{"compound": "tetragonal Ba₂AuZn₄Ga₃", "space_group": "P4̄m2, tetragonal", "method": "r²SCAN", "formation enthalpy [eV per atom]": -0.40}
{"compound": "YScZnAl", "space_group": "F-43m", "method": "r²SCAN", "formation enthalpy [eV per atom]": -0.42}